First-principles data

a shorted PbTiO3-based FeCAP (P4mm phase, (001) orientation) with Ag(001) electrodes (16 cation planes, TiO2/PbO terminated (bottom/top), fcc Ag electrodes strained to the film, abrupt monodomain model, P pointing toward the top interface, planes counted from the interface P points away from) was studied in r2SCAN+rVV10 (remark: not checked against measurements; the electrode is strained by up to 5.0%), where its LDOS at E_F (cation plane 7) equals 7.9e-06 per eV per cation, its LDOS at E_F (cation plane 8) equals 1.2e-05 per eV per cation, its LDOS at E_F (cation plane 9) equals 7.6e-06 per eV per cation, its LDOS at E_F (cation plane 10) equals 0.00011 per eV per cation, its LDOS at E_F (cation plane 11) equals 0.00017 per eV per cation and its LDOS at E_F (cation plane 12) equals 0.0011 per eV per cation.

the gas-phase ligand exchange MoOF4 + BCl3 → MoOClF3 + BCl2F was studied in transition-state theory with Eckart tunneling on r2SCAN-D4//ωB97X-D3(BJ) (remark: not checked against measurements), where its log10(k_∞/cm³ molecule⁻¹ s⁻¹) at 100 °C equals -16.3, its log10(k_∞/cm³ molecule⁻¹ s⁻¹) at 200 °C equals -16.0, its log10(k_∞/cm³ molecule⁻¹ s⁻¹) at 300 °C equals -15.7 and its log10(k_∞/cm³ molecule⁻¹ s⁻¹) at 400 °C equals -15.5.

Within r2SCAN, a Zn atom (bonded to 3 O; to 4 O without the defect; 1.49 Å from the defect) at an O vacancy (charge 0; the missing O was bonded to 1 Ga and 2 Zn; nearest metals Ga at 1.5 Å, Zn at 1.5 Å, Zn at 1.8 Å, Ga at 3.1 Å and Zn at 3.2 Å) in a-Ga-Zn-O (cation ratio Ga:Zn = 1:5) (remark: not checked against measurements; a learned potential made the glass; with the core hole its sign may differ) is found to have a ΔE_B(Zn 1s, initial state) with respect to the pristine-film Zn average of 0.84 eV and an initial-state zinc 1s core-electron binding energy minus that of the same atom without the defect of 1.02 eV.

the reaction Co(iPr-amd)2(g) + Si2H6(g) → CoSi2(s) + 2 HiPr-amd(g) + 2 H2(g) (HiPr-amd: N,N'-diisopropylacetamidine, iPr-amd: N,N'-diisopropylacetamidinate) was studied in optB88-vdW//rev-vdW-DF2 (remark: this method missed its lab check, putting depositions too far uphill), where its electronic energy change of the reaction, ΔE equals -3.23 eV, its Gibbs free energy of reaction at 200 °C and 1 bar partial pressure of each gas equals -4.34 eV, its Gibbs free energy of reaction at 300 °C and 1 bar partial pressure of each gas equals -4.58 eV and its Gibbs free energy of reaction at 400 °C and 1 bar partial pressure of each gas equals -4.83 eV.

Au_i in t-HfO2 was studied in r2SCAN (remark: this charge state isn't settled), where its closest gold–oxygen distance, charge state +4 equals 1.98 Å, its closest gold–oxygen distance, charge state +3 equals 1.97 Å, its closest gold–oxygen distance, charge state +1 equals 2.27 Å, its closest gold–oxygen distance, charge state 0 equals 2.28 Å, its closest gold–oxygen distance, charge state -1 equals 2.51 Å and its closest gold–oxygen distance, charge state -2 equals 2.46 Å.

A Ga atom (neighbours O at 1.82, 1.90 and 1.93 Å; H at 1.54 Å; nearest metal Zn at 3.05 Å; 1.54 Å from the defect) at an O vacancy with one H 2.8 Å away (charge -1; as H on metal; the missing O was bonded to 3 Ga; the metals nearest to the vacant site are Ga at 1.5 Å, Ga at 1.6 Å, Ga at 2.3 Å, Ga at 2.9 Å and Ga at 3.1 Å) in a-Ga-Zn-O (cation ratio Ga:Zn = 5:1) was studied in LAK ΔSCF on r2SCAN geometries (remark: not checked against measurements; a learned potential made the glass; metals trap two of the electrons; without the cell's charged background, about 0.2 eV higher per unit of positive charge), where its Ga 2p core-level binding energy shift relative to the Ga average in the defect-free film equals -0.74 eV.

the reaction Mo(CH2CHCHCH2)3(g) + 2 (CH3)3CNH2(g) → Mo(s) + 2 CH3C(CH2)CH3(g) + 4 CH3CHCH2(g) + N2(g) was studied in ωB97M(2) with measured sublimation enthalpies (remark: the same calculation in ωB97M-V missed its lab check), where its reaction enthalpy at 298 K equals -0.33 eV.

Within rev-vdW-DF2 on r2SCAN+rVV10 geometries, one triplet O2 molecule in non-crystalline HfAl2O5 (most stable site in a single supercell, center 2.04 Å from the nearest unperturbed host atom, shortest guest–host distance d(O–O) = 2.21 Å) (remark: not checked against measurements; a learned potential made the glass; bonds of the glass change; the search can miss sites where the gas takes an electron or reacts; the gas is partly an ion, which semilocal DFT favours; some of the gas's spin passes to the glass) is found to have an E_sol (vs. free gas, < 0 if bound) of 1.64 eV.

Within PBEsol, rock salt ZnO with Sc on 8.33% of the cation sites and compensating vacancies on 4.17% of the cation sites (stress-free, one quasi-random Zn42Sc4O48 cell) is found to have an a-axis length of 4.276 Å.

The band of the bend of CH bonded to two C and Hf (mixed with the C-C stretch of CH bonded to two C and Hf; the 4th highest in wavenumber of 6 such; 2 modes per cell) at the reacting site before the step O-H* + (O)2Hf(C5H5)(NMe2)* → (O)3Hf(C5H5)* + HNMe2 (earlier: HfCp(NMe2)3 binds at O-H and loses NMe2 as HNMe2, then the grafted group loses NMe2 as HNMe2 to another O-H) on amorphous SiO2 surface with 4.1 OH groups per nm² (lateral cell size 1.5 nm²) was studied in PBEsol (remark: such values missed their lab check in r2SCAN+rVV10; one small patch, and a learned potential made the glass), where its intensity-weighted average harmonic wavenumber equals 1004 cm-1.

Mg on Al's site next to Zr on Al's site in α-Al2O3 (R-3c) (charge -1, spin 1/2, about C1 symmetry, nucleus: O with 3 Al at 1.82 to 1.94 Å and 1 Zr at 2.09 Å, 2.09 Å from the atom with the most spin) was studied in r2SCAN on HSE06 geometries, where its ¹⁷O quadrupole coupling constant equals -2.67 MHz and its local spin population from Voronoi analysis equals 0.063 electrons.

one F atom replacing one O atom in amorphous In-Ga-Zn oxide (In:Ga:Zn atomic ratio 4:2:3) (nearest neighbors of the original O atom: Ga (1.82 Å), Zn (1.97 Å), Zn (2.02 Å), In (2.26 Å)) was studied in HSE06 (remark: a learned potential made the glass; not checked against measurements; one site in one model), where its Fermi level, counted upwards from the conduction band minimum, at which the ion takes two electrons and parts into a neutral O vacancy and a distant ion (charge +1) equals 0.54 eV.

Within PBEsol on r2SCAN geometries, Co_i in IrO2 (P4_2/mnm) (remark: not checked against measurements) is found to have a dissolution energy of Co, referenced to bulk Co of 2.76 eV.

Within r2SCAN, F diffusion along the coincidence interface of Rh(111) with Al-terminated α-Al2O3(0001) (matched at 3:1 surface cells, rotated by 30°, Al2O3 strained by -2.2% and -2.2%) (remark: this method missed its lab check; an idealized interface; some host atoms leave their sites in the lowest form; the cell's two interfaces act on each other across the thin layer) is found to have a relative energy of interstitial F, referenced to the most stable F state there of 1.78 eV.

Within LAK on r2SCAN geometries, an O atom (bonded to 3 Ga; 3.60 Å from the defect) at an O vacancy (charge +2; the missing O was bonded to 3 Ga; nearest metals Ga at 2.1 Å, Ga at 2.1 Å, Ga at 2.2 Å, Ga at 3.1 Å and Ga at 3.1 Å) in amorphous Ga2O3 (a-Ga2O3) (remark: such values missed their lab check; a learned potential made the glass) is found to have a ¹⁷O quadrupolar coupling constant C_Q of 3.67 MHz.

Within HSE06 + one-dimensional multiphonon theory, the Ca_Ga-Cd_Ga complex in alpha-GaN (N↑ − N↓ equivalent to 1 μB at q = -1 and 0 μB at q = -2, higher-lying local minimum at q = -2) (remark: the pair isn't bound at some charges; other routes probably dominate; such values missed their lab check badly, and real capture can be far faster) is found to have an electron capture cross section by direct multiphonon emission at room temperature for the defect in charge state -1 of 4.9e-24 cm², an electron capture cross section by direct multiphonon emission at 450 K for the defect in charge state -1 of 7.9e-23 cm², a direct multiphonon rate coefficient for electron capture at room temperature into the defect with initial charge q = -1 of 1.3e-16 cm³/s and an activation energy of the electron capture cross-section near 300 K, charge state -1 of 0.16 eV.

Within HISS, a Si dangling bond (backed by three Si, a centre of the Pb family) with added F near the interface of HfO2/SiO2 bilayer on Si(110) (0.9 Å below the upper SiO2/Si(110) interface (interface 1), in the Si) (remark: one site in one model; shallow levels aren't counted; a lower structure may be missing) is found to have a most stable charge state over the full Si bandgap of 0.00 e.

Within HSE06 on r2SCAN geometries, an O atom (bonded to 2 Ga and 1 Zn; to 3 Ga and 1 Zn without the defect; 2.66 Å from the defect) at an O vacancy holding one H (charge -1; as H on metal; the missing O was bonded to 1 In, 2 Ga and 1 Zn; nearest metals Zn at 1.9 Å, Ga at 1.9 Å, In at 2.5 Å, Ga at 2.9 Å and Ga at 3.1 Å) in amorphous InGaZnO4 (a-InGaZnO4) (remark: such values missed their lab check; a learned potential made the glass; it may ionize in a larger cell; metals trap two of the electrons, and in HSE06 such forms are almost never as stable as charge +1; includes a lasting rearrangement of the glass) is found to have a ¹⁷O quadrupolar coupling constant C_Q of 4.38 MHz.

Within r2SCAN+rVV10 on rescaled r2SCAN geometries, C trapped at a vacancy of W in WSi2 (I4/mmm) (C next to 5 Si) (remark: not checked against measurements) is found to have an E_b of interstitial C to the vacancy (no ZPE, E_b > 0 for attraction) of 2.01 eV and an E_b(C–vacancy) for interstitial C (positive = bound, incl. r²SCAN ZPE) of 2.02 eV.

The B_C-H_i complex in 3C-CSi (3C polytype, charge +1, spin 1/2, about C2v symmetry, nucleus: C with 4 Si at 1.88 to 1.89 Å, 6.16 Å from the atom with the most spin, mean of 2 alike) was studied in PBEsol on HSE06 geometries (remark: probably depends on the cell's size), where its isotropic ¹³C hyperfine coupling constant equals 1.66 MHz, its dipolar part of the ¹³C hyperfine interaction, (A∥ − A_iso)/2 equals 2.26 MHz and its local spin population from Voronoi analysis equals 0.021 electrons.

An O atom (bonded to 2 In and 2 Zn; 2.88 Å from the defect) at an O vacancy holding one H (charge -1; as H on metal; the missing O was bonded to 3 In; nearest metals In at 1.8 Å, In at 2.0 Å, In at 3.0 Å, In at 3.5 Å and Zn at 3.5 Å) in a-In-Zn-O (cation ratio In:Zn = 2:1) was studied in LAK on r2SCAN geometries (remark: such values missed their lab check; a learned potential made the glass; it may ionize in a larger cell; metals trap two of the electrons, and in HSE06 such forms are almost never as stable as charge +1; includes a lasting rearrangement of the glass; the sign means little, as η is near 1), where its ¹⁷O quadrupolar coupling constant C_Q equals -2.19 MHz.

an O vacancy with added 2 H near the interface of HfO2 on Ge(001) (0.4 Å into the amorphous HfO2 from interface 1, the upper (001) face of Ge against HfO2) was studied in TASK (remark: one site in one model; one charge is only metastable; includes a wider rearrangement of the stack; its rebonding leaves an atom further out short of a bond; the same calculation in HSE06 missed its lab check), where its thermodynamic transition level ε(0/-1) relative to the Ge valence band maximum equals 1.94 eV, its thermodynamic transition level ε(0/-2) relative to the Ge valence band maximum equals 1.42 eV and its thermodynamic transition level ε(-1/-2) relative to the Ge valence band maximum equals 0.90 eV.

gaseous TiFCl (name: chlorofluorotitanium) was studied in G0W0@ωB97X-D3(BJ)//ωB97X-D3(BJ) (remark: not checked against measurements), where its ionization energy of occupied level 1, counted from the highest, degenerate levels grouped equals 8.1 eV, its ionization energy of occupied level 2, counted from the highest, degenerate levels grouped equals 9.5 eV, its ionization energy of occupied level 3, counted from the highest, degenerate levels grouped equals 11.8 eV, its ionization energy of occupied level 4, counted from the highest, degenerate levels grouped equals 11.8 eV, its ionization energy of occupied level 5, counted from the highest, degenerate levels grouped equals 12.6 eV and its ionization energy of occupied level 6, counted from the highest, degenerate levels grouped equals 14.6 eV.

Within optB88-vdW//rev-vdW-DF2, splitting of chemisorbed CH3C(CH3)NH into adsorbed CH3C(CH3)N and a hydrogen adatom on Al-terminated NiAl(100) (remark: the same calculation in rev-vdW-DF2 missed its lab check) is found to have an activation energy from the adsorbed reactant of 1.51 eV and an E_TS − E(gas-phase reactant) of -1.06 eV.

Within ωB97X-D3(BJ), the reactant complex of the gas-phase oxidative addition Mo(CH2CHCHCH2)2 + SiH2Cl2 → Mo(CH2CHCHCH2)2(SiH2Cl)Cl (triplet) is found to have a ΔS with respect to the free reactants at 298 K and 1 bar of -166.3 J/(mol K), a total Hirshfeld charge of the reactant 1 fragment of -0.10 e and a net unpaired spin population on the atoms from the first reactant of 1.93.

Within HSE06 on r2SCAN geometries, an In atom (bonded to 5 O; 3.60 Å from the defect) at an O vacancy (charge +2; the missing O was bonded to 3 Ga; nearest metals Ga at 1.7 Å, Ga at 2.3 Å, Ga at 2.3 Å, Ga at 3.4 Å and Ga at 3.6 Å) in amorphous oxide with a metal composition of In:Ga:Zn = 1:4:1 (remark: such values missed their lab check, which had only other elements; a learned potential made the glass; the sign means little, as η is near 1) is found to have a ¹¹⁵In quadrupolar coupling constant C_Q of -205 MHz.

Ca_Al in Al2Cu (I4/mcm) was studied in PBEsol on r2SCAN geometries (remark: not checked against measurements), where its solution energy of Ca relative to bulk Ca and bulk Al equals 0.24 eV.

Within r2SCAN, B trapped at a vacancy of C in VC (Fm-3m) (B next to 6 V) (remark: run without spin, though r2SCAN would give the crystal moments) is found to have a ħω_min of the three B normal modes (frozen host) of 80 meV, an energy quantum of the second-highest of the three localised boron vibrations with the host held fixed of 80 meV and a highest vibrational mode energy ħω of B (host atoms fixed) of 80 meV.

the dissociation of aqueous [Zr(C6H5O7)(OH)(H2O)4] into [Zr(C6H5O7)(OH)2(H2O)2]⁻, H⁺ and H2O (ligand, in any protonation state: citrate) was studied in PBE0-D3(BJ)/SMD//B3LYP-D4 with no outer waters and a literature proton hydration energy (remark: the same calculation in ωB97M-V/SMD missed its lab check; the method's mean absolute error on like measurements is 4.1 log units), where its acid dissociation exponent at 25 °C equals 1.9.

An O atom (bonded to 1 In and 3 Zn; to 1 In and 4 Zn without the defect; 2.77 Å from the defect) at an O vacancy holding one H (charge -1; as H on metal; the missing O was bonded to 1 In and 3 Zn; nearest metals In at 1.7 Å, Zn at 1.9 Å, Zn at 2.0 Å, Zn at 2.2 Å and Zn at 3.1 Å) in a-In-Zn-O (cation ratio In:Zn = 1:3) was studied in LAK on r2SCAN geometries (remark: such values missed their lab check; a learned potential made the glass; it may ionize in a larger cell; metals trap two of the electrons, and in HSE06 such forms are almost never as stable as charge +1), where its ¹⁷O quadrupolar coupling constant C_Q equals 2.54 MHz.

Hf0.5Zr0.5O2 (polar orthorhombic, No. 29) doped with Al on 6.25% of cation sites and Cl on 3.12% of anion sites (zero external stress, single Hf15Zr15Al2O62Cl2 SQS cell, lowest-lying free (unconstrained) switching path found, 32-f.u. cell) was studied in r2SCAN (remark: not checked against measurements), where its polarization reversal barrier equals 29.3 meV per formula unit.

HCOOH* dissociation into HCO* and OH* on O-precovered Ru(0001) (5.9 O/nm²) (simulation cell of 1.02 nm² in the surface plane) was studied in harmonic transition-state theory on RPBE//rev-vdW-DF2 (remark: the barrier may be too high, as the path starts above the reactants' lowest state; any barrier to entering the layer is left out), where its log10 of the unblocked reaction probability per gas-surface encounter at 300 °C (no blocking by the layer) equals -12.5.